Simulation summary

[DFT-r2SCAN] MnNiRuAl (F-43m): imaginary part of the dielectric constant due to interband transitions at 0.5 eV = 33, imaginary part of the dielectric constant due to interband transitions at 0.75 eV = 36, imaginary part of the dielectric constant due to interband transitions at 1 eV = 26, imaginary part of the dielectric constant due to interband transitions at 1.25 eV = 22, imaginary part of the dielectric constant due to interband transitions at 1.5 eV = 33, imaginary part of the dielectric constant due to interband transitions at 2 eV = 29
[DFT-r2SCAN] GdC2 (I4/mmm): N(EF) = 0.26 per eV per atom
[r²SCAN+rVV10] Rb2MgSnS4 (I-4): first-neighbor distance r(Sn–S) = 2.40 angstrom, first-neighbor distance r(Mg–S) = 2.44 angstrom, first-neighbor distance r(Rb–S) = 3.22 angstrom
[r²SCAN+rVV10] TlHgAlCl4 (C2/m): E_form = -1.37 eV/atom
[r²SCAN+U] Cu3Ti2Nb2O12 (C2/m): Néel temperature = 20 K, T_ord (mean field) = 28 K, paramagnetic Curie temperature θp = -16 K, energy width of the spin-wave spectrum = 19 meV, maximum magnon velocity = 7.3 km/s, slowest spin-wave velocity vsw = 4.1 km/s
[DFT-r2SCAN] MnRu2Zn (P4/mmm): manganese 3d occupation number per atom = 5.5, barycentre of the filled part of the Mn 3d band referenced to the Fermi energy = -2.69 eV, ruthenium 4d occupation number per atom = 7.5, barycentre of the filled part of the Ru 4d band referenced to the Fermi energy = -2.34 eV, zinc 3d occupation number per atom = 9.9, barycentre of the filled part of the Zn 3d band referenced to the Fermi energy = -6.95 eV
[r²SCAN+rVV10] K2LiPbBr5 (Cmc2_1): first-neighbor distance r(Li–Br) = 2.43 angstrom, first-neighbor distance r(Pb–Br) = 2.93 angstrom, first-neighbor distance r(K–Br) = 3.23 angstrom
[r²SCAN+rVV10] SnP2O6F2 (P-3): linear pressure coefficient of Eg = 62.3 meV/GPa, computed dE_g/d ln V = -1.70 eV, computed dE_g^dir/d ln V = -1.43 eV, bulk modulus B = 27.2 GPa
[DFT-r2SCAN] La2Ni3IrGe4 (P-4m2), 193Ir Mössbauer spectrum: chemical isomer shift of Ir relative to iridium metal = 0.06 mm/s
[r²SCAN+rVV10 shifted to the HSE06 gap] C16H18CuO10 (P-1): direct-transition absorption onset at α = 1 × 10⁴ cm⁻¹ = 4.58 eV, computed blueshift of the absorption onset from the bandgap = 0.69 eV, direct-transition absorption onset at α = 10 × 10⁴ cm⁻¹ = 4.78 eV, direct absorption coefficient at 589 nm = 0.00 per μm, theoretical maximum power conversion efficiency of a 0.5 μm thick solar cell from direct absorption = 0.0 %
[DFT-r2SCAN] TaCrB (Pnma): E_form = -0.54 eV/atom
[r²SCAN+U] KAg2PuCl6 (R-3): plutonium 5f band centre (filled states only, valence band top at zero) = -0.63 eV, chlorine 3p occupation number per atom = 5.5, chlorine 3p band centre (filled states only, valence band top at zero) = -2.94 eV
[r²SCAN+rVV10] Cs3Ce3PuSe8 (R-3m): 5d-projected local density of states at the Fermi level per eV per cerium atom = 0.017, 4f-projected local density of states at the Fermi level per eV per cerium atom = 4.27, 6d-projected local density of states at the Fermi level per eV per plutonium atom = 0.008, 5f-projected local density of states at the Fermi level per eV per plutonium atom = 3.23, 4p-projected local density of states at the Fermi level per eV per selenium atom = 0.022
[DFT-r2SCAN] Ta6NbMo (Cmmm) (remark: metallic, and in good metals electrons carry most of the heat): Pugh ratio (K/G) = 3.39, longitudinal wave velocity = 4.38 km/s, transverse wave speed cT = 2.01 km/s, mean sound velocity vm = 2.27 km/s, Debye temp. = 259 K, minimum phonon thermal conductivity = 0.69 W m⁻¹ K⁻¹
[r²SCAN+rVV10] Bi8AuAsCl9 (P21/c): arsenic 4s band centre (filled states only, valence band top at zero) = -10.09 eV, arsenic 4p occupation number per atom = 3.6, arsenic 4p band centre (filled states only, valence band top at zero) = -2.08 eV, chlorine 3p occupation number per atom = 5.5, chlorine 3p band centre (filled states only, valence band top at zero) = -2.83 eV
[DFT-r2SCAN] Sc3Ni2Ga9 (Immm): small-sphere absorption in water over the 400–700 nm range = 11 μm²/μm³, small-sphere absorption in water over the 700–1350 nm range = 4.1 μm²/μm³